| compound | system | method | remark | result |
|---|---|---|---|---|
| a free-standing (110) film of 8 cation layers cut from polar orthorhombic (Pca21) ZrO2 | polar axis c, in-plane lattice relaxed, with areas as cut, bare | one-shot HSE06 on r²SCAN+rVV10 orbitals and geometries | not checked against measurements | surface energy (mean of both faces) 1.5 J/m²; energy relative to the bulk monoclinic (P21/c) phase 501.9 meV per cation; energy of the crystal that it was cut from relative to the bulk monoclinic (P21/c) phase 62.4 meV per cation |
| a free-standing (010) film of 6 cation layers cut from polar orthorhombic (Pca21) HfO2 | polar axis c, at +1.5% biaxial strain, bare | one-shot HSE06 on r²SCAN+rVV10 orbitals and geometries | not checked against measurements; it may have no barrier to the lower form; only metastable | surface energy (mean of both faces, relative to the equally strained crystal) 1.9 J/m²; energy relative to the bulk monoclinic (P21/c) phase without strain 611.6 meV per cation |
| unsupported 8-cation-layer Hf0.5Zr0.5O2 (201) slab cleaved from the antipolar Pbca phase | clean slab, Hf and Zr on alternating planes, indexed to a 10.0 × 5.2 × 5.1 Å bulk cell | r²SCAN on r²SCAN+rVV10 geometries | not checked against measurements | surface energy (mean of both faces) 1.6 J/m²; energy relative to the bulk monoclinic (P21/c) phase 515.8 meV per cation; energy of the crystal that it was cut from relative to the bulk monoclinic (P21/c) phase 40.9 meV per cation; magnitude of the difference between its faces' vacuum levels 0.01 eV |